DFT results

Sb_Se (site 4 of 4) in monoclinic SnSSe [Cm, #8] (1 in 8) was studied in r²SCAN+D3(BJ), where its calculated energy gap between occupied and unoccupied states equals 0.000 eV.

Within DFT-LDA, a neutral S-on-Se antisite in TiSnS3Se [P3m1] (24-atom cell) is found to have a calculated energy gap between occupied and unoccupied states of 0.000 eV.

trigonal HfSe2 (hafnium diselenide) [P-3m1, #164] (under -0.75% of biaxial strain in the (0001) plane) was studied in DFT-LDA, where its calculated energy gap between occupied and unoccupied states equals 0.057 eV.

Within r²SCAN+rVV10, Al_Si in cubic SrSi2 (strontium disilicide) [P4332, #212] (1 in 16) is found to have a calculated energy gap between occupied and unoccupied states of 0.000 eV.

Within PBE0@PBE, a neutral H interstitial in LiF [I4/mmm] (under +0.5% of biaxial strain in the (001) plane, 32-atom cell) is found to have a calculated energy gap between occupied and unoccupied states of 4.992 eV, a M_tot per cell of 1 μB and a maximum spin magnetic moment on a single atom of 0.242 μB.

Within DFT (PBE), neutral Ge_Si (site 3 of 3) in trigonal Ge5Si3 [P3m1, #156] (32-atom cell) is found to have a calculated energy gap between occupied and unoccupied states of 0.154 eV.

Neutral V_Te (3-fold site) in tellurantimony (antimony telluride) (under +3% of biaxial strain in the (0001) plane, 35-atom cell) was studied in PBE+D3(BJ), where its calculated energy gap between occupied and unoccupied states equals 0.132 eV.

Within DFT (PBE), neutral Si_C (site 2 of 5) in rhombohedral SnSi4C5 [R3m, #160] (40-atom cell) is found to have a calculated energy gap between occupied and unoccupied states of 0.000 eV.

Neutral Au_Se (4-fold site) in a sheet of AuInSe2 (36-atom cell) was studied in DFT (PBE), where its calculated energy gap between occupied and unoccupied states equals 0.000 eV.

A neutral Si vacancy (next to 1 Ge and 3 Si) in Si7Ge [P-43m] (32-atom cell) was studied in MS2, where its calculated energy gap between occupied and unoccupied states equals 0.000 eV.

Within HSE06 hybrid DFT, Bi_Pt (next to 6 Se) in trigonal PtSSe [P3m1, #156] (1 in 8) (remark: doubtful: the step to a band edge, which was taken from another method's bands, may not hold here) is found to have a calculated energy gap between occupied and unoccupied states of 0.000 eV.

Within r2SCAN meta-GGA, monoclinic Ba2SrCdGe4Si [Cm, #8] is found to have a calculated energy gap between occupied and unoccupied states of 0.000 eV.